Calculated properties

Crystal	Space group	System	Method	Remark	E_vac − E_CBM [eV]
Sb₂Se₂Te	No. 160	two-dimensional crystal, 3 layers	PBE+D3	doubtful	5.44